- α-Ta5Si3 (I4/mcm), Fmmm input geometry: DFT (PBE) mean density of states in a window of roughly ±0.4 eV centred on EF 0.351 states/eV per atom
- CdMnTe2 (Cm): DFT (PBEsol) ΔHf -0.14 eV atom⁻¹